Computed values

[r²SCAN+rVV10] TlPb2BrCl4 (space group C2/m, no. 12): field gradient Vzz (Tl) = -9.60 ×10²¹ V/m², field gradient's asymmetry (Tl) = 0.72, field gradient Vzz (Pb) = -3.87 ×10²¹ V/m², field gradient's asymmetry (Pb) = 0.85, field gradient Vzz (Br) = -16.3 ×10²¹ V/m², field gradient's asymmetry (Br) = 0.32
[r²SCAN+rVV10] RbMgAsCl6 (space group P312, no. 149): field gradient Vzz (Cl) = 11.6 ×10²¹ V/m², field gradient's asymmetry (Cl) = 0.62, quadrupole coupling size (Cl) = 22.9 MHz, highest NQR line (Cl) = 12.2 MHz
[r²SCAN] Sc6CoRh2 (space group Fmmm): field gradient Vzz (Co) = -1.10 ×10²¹ V/m², field gradient's asymmetry (Co) = 0.23, quadrupole coupling size (Co) = 11.2 MHz, highest NQR line (Co) = 2.38 MHz, field gradient Vzz (Rh) = -0.58 ×10²¹ V/m², field gradient's asymmetry (Rh) = 0.73
[r²SCAN] YMg2SnN (space group P4/mmm, no. 123): field gradient Vzz (Sn) = 8.54 ×10²¹ V/m², field gradient's asymmetry (Sn) = 0.00, field gradient Vzz (N) = -4.16 ×10²¹ V/m², field gradient's asymmetry (N) = 0.00, quadrupole coupling size (N) = 2.06 MHz, highest NQR line (N) = 1.54 MHz